r2SCAN+rVV10 gives graphene-adsorbed PH3 (free-standing sheet, no substrate) (molecular adsorbate, areal density 0.77 nm⁻²) a nearest nonbonded approach of adsorbate P to surface C of 3.39 Å and a largest Δr(P–H) upon adsorption of 0.001 Å.